Computed values

formula  case  functional  remark  result
isolated slab with 8 metal-atom layers built from bulk P42/nmc Hf₀.₅Zr₀.₅O₂ in the (112) orientation  indexed on a 3.6 × 3.6 × 5.2 Å cell, Hf and Zr in alternate planes, with 1 × (3 O replaced by 2 N) on each face per 37 Å² cell  r2SCAN on r2SCAN+rVV10 geometries  not checked against measurements; it may have no barrier to the lower form; rough, as the bare film leaves this phase; only metastable  substitution energy relative to the bare film per 3 O replaced with 2 N, with NH₃ as reactant and H₂O as product (negative if favourable) 4.808 eV
unsupported 4-cation-layer (001) slab cleaved from ferroelectric o-HfO₂ (Pca21)  polar c axis, coverage of 2 H₂O per 26 Å² on each face  LDA on r2SCAN+rVV10 geometries  the same calculation in r2SCAN+rVV10 missed its lab check; includes the effect of the field from its faces' net charge; it may have no barrier to the lower form; rough, as the bare film leaves this phase; only metastable  integral adsorption energy per H₂O, starting from the uncovered film (negative for exothermic uptake) -1.936 eV
free-standing wz-ZnO(0001) (bulk space group P6_3mc, thickness of 6 cation layers)  2×2 cell (36 Å²), adsorbed ion pairs at 2 per cell, Cl⁻ on the positive face, H⁺ on the negative face  r2SCAN on r2SCAN+rVV10 geometries  not checked against measurements; rough, as the bare film leaves this phase  energy of reaction of the pristine film with HCl, per charge pair formed on its faces (negative if exothermic) -3.576 eV
unsupported 6-cation-layer (001) slab cleaved from ferroelectric o-ZrO₂ (Pca21)  1 by 2 cell, polar axis c, positive face takes up 1 OH⁻ and negative face an equal number of H⁺ per 53 Å² cell  PBEsol on r2SCAN+rVV10 geometries  not checked against measurements; includes the effect of the field from its faces' net charge; rough, as the bare film leaves this phase  energy of reaction of the pristine film with H₂O, per charge pair formed on its faces (negative if exothermic) -1.381 eV
isolated TiO₂(001) slab of 6 cation layers cleaved from bulk anatase (I41/amd)  2×2 slab, coverage of 1 NH₃ per 57 Å² on each face  r2SCAN+rVV10  -  integral adsorption energy per NH₃, starting from the uncovered film (negative for exothermic uptake) -1.176 eV